Computed values

Compound & Symmetry & System & Method & Remark & Result \\
\hline
cubic Y$_2$O$_3$ & Ia-3, cubic & substitutional Sc on the Y site, charge 0, on the Y site with 6 O at 2.28 Å, atom: Y with 6 O at 2.24 to 2.34 Å, 4.0 Å from the defect & HSE06 ΔSCF on r2SCAN geometries & such values missed their lab check, which had only other elements & Y 3d XPS chemical shift vs. the equivalent site in the defect-free crystal 0.01 eV; Y 3d BE shift referenced to the mean over Y sites in the pristine host -0.01 eV \\
wurtzite AlN & P63mc & Mg on Al's site next to Y on Al's site, charge -1, atom: Y with 5 N at 2.12 to 2.90 Å, part of the defect & r2SCAN ΔSCF & such values missed their lab check, which had only other elements & Y 3d binding energy minus that of yttrium substituting for aluminum in charge state 0 -0.66 eV; initial-state term of ΔE$_B$(Y 3d) (reference: Y on the Al site, defect charge 0) -0.65 eV; final-state contribution to the Y 3d core-level shift relative to Y on the Al site in charge state 0 -0.01 eV \\
monoclinic HfO$_2$ & - & F interstitial defect next to substitutional Y on the Hf site, charge -2, atom: Y with 7 O at 2.19 to 2.42 Å and 1 F at 2.43 Å, part of the defect & PBEsol ΔSCF on r2SCAN geometries & such values missed their lab check, which had only other elements & Y 3d binding energy minus that of yttrium substituting for hafnium in charge state -1 0.11 eV \\